Simulation summary

We ran optB88-vdW//rev-vdW-DF2 on HN(CH3)2 adsorbed on Si-terminated hexagonal MoSi2(10-11) (remark: the same calculation in rev-vdW-DF2 missed its lab check) and found that its surface binding energy of the adsorbate, E$_{b}$ (negative if bound) is -1.28 eV and its formation energy (gas-phase references: CH$_{4}$, NH$_{3}$, H$_{2}$) is 0.60 eV.

We ran RPA@PBEsol//r2SCAN+rVV10 on H$_{2}$S on the Si(100)-(2×1):H surface, one H on every dimer atom (molecularly adsorbed at 0.85 per nm²) (remark: not checked against measurements) and found that its adsorption energy, negative when adsorption is favourable is -0.14 eV.

When COS adsorbed on amorphous SiO2 with 4.1 OH per nm² (coverage 0.69 per nm², intact) is calculated with RPBE-D3//r2SCAN+rVV10 (remark: the same calculation in r2SCAN+rVV10 missed its lab check; one small patch, and a learned potential made the glass; the surface is metastable, as it has a lower form), the adsorption energy, negative when adsorption is favourable is -0.44 eV.

When Zn* on Ru(0001) is calculated with rev-vdW-DF2 (remark: this method missed its lab check), the surface binding energy of the adsorbate, E$_{b}$ (negative if bound) is -1.64 eV and the formation energy, Zn(s) reference is -0.54 eV.